DFT results

strontium zinc fluoride (Sr2ZnF6) (Cmce, #64) by DFT (r2SCAN) => closest Zn–F contact distance 1.92 Å, closest Sr–F contact distance 2.39 Å
titanium platinum silicide (TiPt7Si2) (I4/mmm, #139) by DFT (r2SCAN) => calculated energy gap 0.00 eV
Nb2MoFe (P4/mmm) by DFT (r2SCAN) => average net Bader charge per Nb atom 0.65 e, average net Bader charge per Mo atom -0.60 e, average net Bader charge per Fe atom -0.70 e
LaPt2GeSb (P21/m, #11) by DFT (r2SCAN) (remark: metallic, and in good metals electrons carry most of the heat) => Pugh ratio (K/G) 3.65, longitudinal speed of sound 3.89 km s⁻¹, speed of sound (transverse waves) 1.74 km s⁻¹, average acoustic velocity 1.97 km s⁻¹, Debye temperature 212 K, minimum lattice thermal conductivity 0.54 W/(m·K)
La2PI2 (P-3m1, #164) by r2SCAN+rVV10 => wavelength at the reflectance minimum 580 nm, reflectance at the dip 14 %
cesium mercury tin sulfide (Cs2Hg3Sn2S8) (P-1, #2) by r2SCAN+SOC => valence-band spin splitting Δv 0.00 meV, linear-in-k valence-band spin-splitting parameter 0.00 eV Å, SOC-induced conduction-band spin splitting 0.00 meV, conduction-band spin-splitting coefficient α 0.00 eV Å
Rb4BiNp3S8 (R-3m) by r2SCAN+rVV10 => Js 0.31 T
Sr2BiSbO6 (P21/c, #14), 121Sb Mössbauer effect by DFT (r2SCAN) => δIS (Sb, rel. to InSb) 7.60 mm/s, eQV_zz(Sb) 0.44 mm/s, principal component of the electric field gradient at the antimony site 1.01 ×10²¹ V/m², antimony electric field gradient (EFG) asymmetry parameter 0.99